Computed values

PBEsol predicts that Hf<sub>3</sub>Zn<sub>2</sub>Ga (space group P-3m1, trigonal) has a lowest ω<sub>opt</sub>(Γ) (< 0 if imaginary) of 76.64 1/cm.
SevenNet-l3i5+D3(BJ) (machine-learned potential) predicts that Sc7GaN8 (space group I4/mmm) has a lowest ω<sub>opt</sub>(Γ) (< 0 if imaginary) of 96.22 1/cm.
r2SCAN gives IrNiSi2 (space group Pmm2) a unit-cell parameter a of 2.912 Å, a b-axis lattice constant of 3.469 Å, a lattice parameter c of 4.938 Å, a D<sub>calc</sub> of 10.22 g/cc and a ⟨d<sub>NN</sub>⟩ of 2.354 Å.
HSE06 predicts that V<sub>2</sub>CuS<sub>4</sub> (space group Imm2, orthorhombic) (at 5 gigapascals) has a calculated bandgap energy of 0.0 eV. Measurements on V2CuS4 (spinel, Fd-3m) at ambient pressure find a band gap of 0 eV (a metal, no gap).
HSE06 gives Ti2VW (space group Fm-3m) (remark: without LO-TO splitting) a highest optical phonon frequency at Γ of 268 1/cm.
r2SCAN predicts that Y<sub>3</sub>InS<sub>6</sub> (space group R3, rhombohedral) has a lowest ω<sub>opt</sub>(Γ) (< 0 if imaginary) of 82.00 1/cm, an average electronic part of the relative permittivity of 6.083, a directionally averaged long-wavelength refractive index of 2.466 and an optical anisotropy Δn (n<sub>e</sub> − n<sub>o</sub>) of -0.023.
r2SCAN gives C54 titanium digermanide (space group Fddd, orthorhombic) (+1% biaxial strain in (001), no Poisson relaxation) (remark: without LO-TO splitting) a highest optical phonon frequency at Γ of 306 1/cm.
B1WC gives AlBN2 (space group P-4m2) (at 5 GPa) a calculated direct gap E<sub>g</sub>,dir of 4.304 eV.
r2SCAN gives RhCu<sub>2</sub>Ga (space group P4/mmm, tetragonal) (+1% [110] uniaxial strain) a unit-cell parameter a of 3.614 Å, a lattice parameter c of 3.891 Å, a D<sub>calc</sub> of 9.794 g/cc, a ⟨d<sub>NN</sub>⟩ of 2.541 Å, a smallest first-neighbour distance of copper of 2.541 Å and a longest Cu–X distance (X = first-shell neighbor) of 2.655 Å.
SevenNet-0 (machine-learned potential) gives CoPt<sub>3</sub>O<sub>6</sub> (space group Cmmm, orthorhombic) (at 2 gigapascals) (remark: not the ground state) a lowest ω<sub>opt</sub>(Γ) (< 0 if imaginary) of 73.56 1/cm.
vdW-DF3-opt2 gives BaMgO<sub>2</sub> (space group P4/nmm, tetragonal) (at 12 gigapascals) a calculated bandgap energy of 2.7 eV.
PBEsol gives Nb<sub>2</sub>W<sub>3</sub>C<sub>2</sub>N<sub>3</sub> (space group P-6m2, hexagonal) a volume of 10 Å3/atom.
mBEEF predicts that Na2BaSiS4 (space group I-42m) has a calculated direct gap E<sub>g</sub>,dir of 3.688 eV.
PBEsol gives LaCuP<sub>2</sub> (space group I-4m2, tetragonal) a formation energy from the elements of -0.9 eV per atom.
mBEEF predicts that Pt<sub>2</sub>CuAl (space group P4/mmm, tetragonal) has a formation energy from the elements of -0.8 eV per atom.
TASK predicts that Sn3S3Se2Te (space group P3m1) has a density of states N(E) averaged over approximately E<sub>F</sub> ± 0.2 eV of 0.323 states/eV per atom.
PBEsol predicts that Cd<sub>5</sub>STe<sub>2</sub>Se<sub>2</sub> (space group P1, triclinic) has a volume of 30 Å3/atom.
LDA gives CsCl<sub>3</sub> (space group R-3m, rhombohedral) a Θ<sub>D</sub> (elastic) of 174.2 K.
r2SCAN predicts that MgIn2SeS2Te (space group P1) has a formation energy from the elements of -0.9 eV per atom.
HSE06 gives Li<sub>2</sub>RuZnC<sub>6</sub>N<sub>6</sub> (space group Fm-3m, cubic) a volume of 19 Å3/atom.
vdW-DF-cx gives NaLiSe (space group P4/nmm, tetragonal) a formation energy from the elements of -1.3 eV per atom.
r2SCAN predicts that Sr<sub>2</sub>CuO<sub>4</sub> (space group I4/mmm, tetragonal) (at 16 gigapascals) has a lowest ω<sub>opt</sub>(Γ) (< 0 if imaginary) of 146.9 1/cm.
r2SCAN gives BaSrLaTaO<sub>6</sub> (space group Cm, monoclinic) a lowest ω<sub>opt</sub>(Γ) (< 0 if imaginary) of 23.55 1/cm.
PBEsol predicts that GaAl2P2As (space group I-4m2) has a lowest ω<sub>opt</sub>(Γ) (< 0 if imaginary) of 90.75 1/cm, an average electronic part of the relative permittivity of 9.563, an orientation-averaged phonon thermal conductivity at 300 K of 37.39 W/(m·K), a lattice thermal conductivity κ<sub>⊥</sub> (normal to c) at 300 K of 41.63 W/(m·K), an average lattice thermal conductivity of the isotopically pure crystal at 300 K of 38.13 W/(m·K) and a directionally averaged long-wavelength refractive index of 3.092.
DD-r2SCANH predicts that Rb<sub>2</sub>AgAsF<sub>6</sub> (space group Fm-3m, cubic) (lattice fixed to that of Rb<sub>2</sub>NaAsF<sub>6</sub>) has a calculated bandgap energy of 5.3 eV.
GLLB-SC gives ZnHfN<sub>2</sub> (space group I-42d, tetragonal) an electron band mass of 0.47 m_e.
TASK predicts that ordered Mg<sub>0.8</sub>Zn<sub>0.2</sub>Se (space group R3m, rhombohedral) has an electron band mass of 0.26 m_e.
rigid-ion Morse (force field) gives TiGeO<sub>4</sub> (space group I-4m2, tetragonal) (SL with (m, n) = (1, 1)) a volume of 11 Å3/atom.
PBEsol predicts that Ca<sub>3</sub>SnF<sub>2</sub> (space group Cmcm, orthorhombic) (under biaxial strain of +1.6% in the (001) plane) has a calculated bandgap energy of 1.1 eV.
HSE06 gives VRh<sub>2</sub>Cu (space group Ama2, orthorhombic) a formation energy from the elements of -0.3 eV per atom.
PBEsol gives ZnCdSn3O8 (space group Cm) (+1.5% uniaxial strain along [010], other dimensions held) a strain energy E<sub>s</sub> of 2.448 meV per atom and a longitudinal stress in uniaxial tension (+) or compression (−) of 3.969 GPa.
r2SCAN gives wurtzite aluminium nitride (under biaxial strain of -2.25% in the (11-20) plane) a strain along the (11-20) plane normal of 1.547 %.